Calculated properties

rutile titanium dioxide, substitutional Co on the Ti site, net spin moment: 1 μB for charge 0, 2 μB for charge -1, metastable defect configuration for charge -1 | HSE06 hybrid DFT (remark: the same atoms are lower as another defect; a lower electronic state was found; depends on the cell's size; such energies were too low in their lab check) | classical (Franck-Condon) emission energy for radiative electron capture at charge 0 1.55 eV
β-Si3N4 (space group P63/m), C on Si's site next to C on Si's site, net spin 1 μB at charge +1 and 0 μB at charge 0, in a metastable form at charge 0 | DD-r²SCAN (remark: the pair isn't bound at some charges; such values missed their lab check) | classical (Franck-Condon) emission energy for radiative electron capture at charge +1 3.80 eV | vertical excitation energy from the defect level to the CBM, initial charge state 0 5.96 eV | vertical emission energy for radiative hole capture at charge state 0 1.00 eV | optical ionization energy (vertical) for hole detrapping from charge +1 3.15 eV
monoclinic hafnium oxide, H interstitial paired with substitutional In on the Hf site, net spin moment: 1 μB for charge -1, 0 μB for charge -2, metastable defect configuration for charge -2 | r2SCAN meta-GGA (remark: one charge is never the lowest (negative U); the pair isn't bound at some charges; one charge would lose its carrier to a band; the host also self-traps holes; such energies were too low in their lab check) | vertical emission energy for radiative hole capture at charge state -2 4.31 eV
zinc-blende GaP (space group F-43m), vacancy of Ga, net spin 2 μB at charge -1 and 1 μB at charge -2 | HISS (remark: such values missed their lab check) | classical (Franck-Condon) emission energy for radiative electron capture at charge -1 1.10 eV | vertical excitation energy from the defect level to the CBM, initial charge state -2 1.75 eV | vertical emission energy for radiative hole capture at charge state -2 0.79 eV | optical ionization energy (vertical) for hole detrapping from charge -1 1.44 eV
quartz-type germanium dioxide, substitutional B on the Ge site, net spin moment: 2 μB for charge +1, 1 μB for charge 0, metastable defect configuration for charge +1 | r2SCAN meta-GGA (remark: the same atoms are lower as another defect; one charge would lose its carrier to a band; depends on the cell's size; such energies were too low in their lab check) | classical (Franck-Condon) emission energy for radiative electron capture at charge +1 3.94 eV | optical ionization energy (vertical) for hole detrapping from charge +1 0.28 eV
α-quartz silica, Li interstitial paired with substitutional C on the O site, total magnetic moment 0 μB for q = +3 and 1 μB for q = +2 | r2SCAN meta-GGA (remark: the same atoms are lower as another defect; one charge is never the lowest (negative U); the pair isn't bound at some charges; an unsure charge correction; such energies were too low in their lab check) | classical (Franck-Condon) emission energy for radiative electron capture at charge +3 4.58 eV | optical ionization energy (vertical) for hole detrapping from charge +3 2.02 eV
α-alumina, substitutional Sn on the Al site, total magnetic moment 0 μB for q = +1 and 1 μB for q = 0 | HISS (remark: one charge is never the lowest (negative U); such values missed their lab check) | classical (Franck-Condon) emission energy for radiative electron capture at charge +1 0.61 eV | vertical excitation energy from the defect level to the CBM, initial charge state 0 4.59 eV | vertical emission energy for radiative hole capture at charge state 0 4.85 eV | optical ionization energy (vertical) for hole detrapping from charge +1 8.83 eV
4H-silicon carbide, substitutional vanadium on the Si site paired with substitutional Ga on the Si site, first defect on the hexagonal (h) and second on the cubic (k) Si site, net magnetic moment 0 μB when the charge is 0 and 1 μB when it is -1 | HISS (remark: such values missed their lab check) | classical (Franck-Condon) emission energy for radiative electron capture at charge 0 1.77 eV | vertical excitation energy from the defect level to the CBM, initial charge state -1 2.57 eV | vertical emission energy for radiative hole capture at charge state -1 1.11 eV | optical ionization energy (vertical) for hole detrapping from charge 0 1.91 eV